Simulation summary

Crystal, Space group, Case, Theory, Result
Mo3Al, Pm-3n, "Os migration by the vacancy mechanism, on Mo's site, paired with a vacancy of Mo", r²SCAN, Bader charge of Os (at the transition state) -1.91 e; magnetic moment of Os (at the transition state) 0 μB; relaxation volume (at the transition state) -2.0 Å³; shortest Os-Mo distance (at the transition state) 2.49 Å; shortest Os-Al distance (at the transition state) 2.65 Å
Ni2Si, "Pnma, #62", "osmium hopping between interstitial positions, lattice parameters b < a < c", r²SCAN, Bader charge of Os (at the transition state) -1.23 e; magnetic moment of Os (at the transition state) 0 μB; relaxation volume (at the transition state) 26.2 Å³; shortest Os-Si distance (at the transition state) 2.21 Å; shortest Os-Ni distance (at the transition state) 2.26 Å
WN, "Pm-3m, #221", "single additional Os atom, having replaced one W by kick-out, that W pushed off its site", r²SCAN, Bader charge of Os 0.58 e; magnetic moment of Os 0 μB; relaxation volume 7.4 Å³; shortest Os-N distance 2.04 Å
HfB2, "P6/mmm, #191", "vacancy-mediated osmium diffusion, occupying the Hf lattice site, associated with a missing Hf atom", r²SCAN, Bader charge of Os (in the lowest state) 0.17 e; magnetic moment of Os (in the lowest state) 0 μB; relaxation volume (in the lowest state) -8.3 Å³; shortest Os-B distance (in the lowest state) 2.41 Å; shortest Os-Hf distance (in the lowest state) 3.06 Å
MoSi2, "I4/mmm, #139", osmium-on-silicon substitution, r²SCAN, Bader charge of Os -0.80 e; magnetic moment of Os 0 μB; relaxation volume 6.1 Å³; shortest Os-Mo distance 2.43 Å; shortest Os-Si distance 2.52 Å
NbN, "P-6m2, #187", osmium hopping between interstitial positions, r²SCAN, Bader charge of Os (in the lowest state) -0.40 e; magnetic moment of Os (in the lowest state) 0 μB; relaxation volume (in the lowest state) 25.3 Å³; shortest Os-N distance (in the lowest state) 1.90 Å; shortest Os-Nb distance (in the lowest state) 2.32 Å
Ta, Im-3m, "Os migration by the vacancy mechanism, on Ta's site, paired with a vacancy of Ta", r²SCAN, Bader charge of Os (in the lowest state) -1.98 e; magnetic moment of Os (in the lowest state) 0 μB; relaxation volume (in the lowest state) -12.9 Å³; shortest Os-Ta distance (in the lowest state) 2.78 Å
Ti3SiC2, "P63/mmc, #194", "vacancy-mediated osmium diffusion, occupying the Si lattice site, associated with a missing Si atom", r²SCAN, Bader charge of Os (at the transition state) -1.67 e; magnetic moment of Os (at the transition state) 0 μB; relaxation volume (at the transition state) 1.3 Å³; shortest Os-Ti distance (at the transition state) 2.40 Å; shortest Os-Si distance (at the transition state) 2.49 Å